DFT results

LaPdGaAl2 (Imm2), (100) surface, 8.6 Å film by PBEsol => surface formation energy 1.3 J/m2
SnGe2Se2Te (Cmc21), (110) surface, 11.4 Å film by vdW-DF2 (remark: doubtful: it includes the strain energy of another functional's geometry) => surface formation energy 0.1 J/m2
Fe1 O6 Sr2 Ta1 (No. 14), (010) facet, 8.4 Å thick by MACE-MPA-0 (machine-learned potential) (remark: not the ground state) => surface formation energy 1.1 J/m2
Cu5 Ni1 (No. 38), (010) facet, 6.3 Å thick by r2SCAN => surface formation energy 1.9 J/m2
Ca6S5 (C2/m), (010) surface, 11.9 Å film by WC (remark: doubtful: it includes the strain energy of another functional's geometry) => surface formation energy 0.9 J/m2
Ge1 Ir1 Y1 (No. 62), (110) facet, 7.2 Å thick by optB88-vdW (remark: doubtful: it includes the strain energy of another functional's geometry) => surface formation energy 1.9 J/m2
Ag2PdO2 (Immm), (010) surface, 6.7 Å film by r2SCAN => surface formation energy 1.0 J/m2
As1 Ca1 Mg2 Sb1 (No. 156), (11-20) facet, 11.2 Å thick by r2SCAN => surface formation energy 0.8 J/m2
Ba3CaMg (Cmcm), (001) surface, 6.2 Å film by HSEsol (remark: doubtful: it includes the strain energy of another functional's geometry) => surface formation energy 0.3 J/m2
Ca1 Tl3 (No. 221), (111) facet, 11.0 Å thick by r2SCAN => surface formation energy 0.5 J/m2
Al4 As3 P1 (No. 156), (11-20) facet, 4.0 Å thick by PBEsol => surface formation energy 0.7 J/m2
RuIrCuAl (P4mm), (110) surface, 10.1 Å film by r2SCAN+D3(BJ) => surface formation energy 2.7 J/m2
Ag1 Se3 Sr1 Y1 (No. 11), (001) facet, 8.9 Å thick by HSE06 (remark: doubtful: it includes the strain energy of another functional's geometry) => surface formation energy 0.3 J/m2
Au6 Cu1 Sn12 (No. 148), (11-20) facet, 12.1 Å thick by HSE06 (remark: doubtful: it includes the strain energy of another functional's geometry) => surface formation energy 0.6 J/m2
B2 Mo1 Ni1 (No. 62), (001) facet, 8.9 Å thick by PBEsol => surface formation energy 2.4 J/m2
UNCl (P4/nmm), (100) surface, 11.4 Å film by r2SCAN (remark: doubtful: it includes the strain energy of another functional's geometry) => surface formation energy 0.8 J/m2
Cu3 Ni1 Pt2 (No. 12), (110) facet, 10.1 Å thick by EAM (force field) => surface formation energy 2.6 J/m2
Hf1 Ni2 Ti1 (No. 11), (100) facet, 14.2 Å thick by r2SCAN => surface formation energy 1.8 J/m2
O2 Sr1 (No. 15), (010) facet, 5.7 Å thick by HSE06 => surface formation energy 1.1 J/m2
As1 Cd1 Ga1 S1 (No. 160), (11-20) facet, 12.1 Å thick by r2SCAN => surface formation energy 0.6 J/m2
Co2AlSi (Fm-3m), (110) surface, 5.9 Å film by PBEsol => surface formation energy 1.9 J/m2
Au1 C2 Cs1 (No. 123), (110) facet, 13.4 Å thick by r2SCAN => surface formation energy 0.1 J/m2
CaAu2GaAl (P4/nmm), (100) surface, 8.6 Å film by r2SCAN => surface formation energy 1.0 J/m2
Cr (Im-3m), (311) surface, 6.4 Å film by HSE06 (remark: doubtful: it includes the strain energy of another functional's geometry) => surface formation energy 4.1 J/m2 [experimental value: Cr (Im-3m): mean surface energy = 2.3 J/m² (at the melting point)]